DFT results

HSE06 run on strontium silver tin telluride (SrAg2Sn2Te4) (space group R-3m, No. 166) finished: calculated minimum direct energy gap = 1.30 eV
a learned potential, at 300 K with vibrations, on a structure that the potential relaxed and DFT didn't run on La2Pd3Ge4 (space group Cmcm) finished: finite-temperature volume V at 300 K (MLIP, vibrations included) = 19.91 Å^3/atom
r2SCAN run on Na2Sr2Hg intermetallic (space group P4/nmm, No. 129) finished: D_calc = 3.64 g/cm^3, energy relative to competing phases = 1 meV/atom, atomization energy per atom = 1.49 eV per atom, electronic density of states at the Fermi level N(EF) = 0.65 per eV per atom
r²SCAN+rVV10 run on Zn(OH)Br (space group P21) finished: D_calc = 3.96 g/cm^3, atomization energy per atom = 3.26 eV per atom